Computed values

[hybrid DFT (HSE06)] Mg3FeCl8 (C2/m): maximum magnitude of the atomic-sphere moment μ(Fe) = 3.62 Bohr magnetons
[DFT (r2SCAN)] La4IrPd (C2/c), 193Ir Mössbauer spectrum: Ir isomer shift relative to Ir metal = 3.43 mm/s
[DFT (r2SCAN)] Au3 Ba2 Ga4 Pt1 (P-4m2): plasma frequency = 4.46 eV, rms band velocity at the Fermi level = 5.93 ×10⁵ m/s, ρ_0 × λ = 15.7 ×10⁻¹⁶ Ω m², lowest plasma frequency ω_p = 3.23 eV, largest intraband plasma frequency = 4.96 eV, resistivity × MFP along the best axis = 12.5 ×10⁻¹⁶ Ω m²
[DFT (r2SCAN)] Ga3 N3 Sc2 Zr4 (C2/c): Sc 3d electron count per atom (filled states) = 1.7, mean energy of the filled scandium 3d states measured from the Fermi level = -2.48 eV, Zr 4d electron count per atom (filled states) = 2.7, mean energy of the filled zirconium 4d states measured from the Fermi level = -2.76 eV, Ga 4s electron count per atom (filled states) = 1.2, mean energy of the filled gallium 4s states measured from the Fermi level = -5.96 eV
[hybrid DFT (HSE06)] C10H24Cl2GeP2 (C2/c): theoretical band gap E_g = 4.83 eV
[r²SCAN+rVV10] As2 La3 Se1 (P-3m1): rigidity modulus = 42.6 GPa, Young modulus = 107 GPa, Poisson coefficient = 0.25, ρ = 6.16 g/cc, bulk modulus B = 72.7 GPa, universal elastic anisotropy index = 1.2
[DFT (r2SCAN)] Cu1 Mo1 Ti2 (P4/mmm): mean Bader atomic volume of titanium = 10.8 Å3, mean Bader atomic volume of molybdenum = 20.6 Å3, mean Bader atomic volume of copper = 18.1 Å3
[r²SCAN+rVV10] Bi2 C4 O6 (C2/m): effective mass of electrons in the layer plane = 2.6 m₀, electron density-of-states effective mass = 6.2 m₀, N_C (300 K) = 3.9e+20 per cm³, energy separation between the two lowest conduction bands = 0.02 eV, effective mass (holes) = 0.73 m₀, hole eff. mass (in-plane) = 0.60 m₀
[r²SCAN+rVV10] C16H18N2 (P-1): mean Bader charge on carbon atoms = 0.02 e, mean Bader charge on hydrogen atoms = 0.04 e, mean Bader charge on nitrogen atoms = -0.54 e
[r²SCAN+rVV10] YSb2 (C2/m), 121Sb Mössbauer spectrum: average Mössbauer isomer shift (IS) referenced to InSb = -0.43 mm/s
[r²SCAN+rVV10] F6 Sn1 Zr1 (P2/c): C11 = 95.9 GPa, C12 = 28.6 GPa, C13 = 58.9 GPa, C22 = 42.3 GPa, C23 = 30.2 GPa, C33 = 170 GPa
[DFT (r2SCAN)] Al1 Fe2 Ga1 Pt2 Ti2 (P-4m2): magnetic moment per atom = 0.00 Bohr magnetons per atom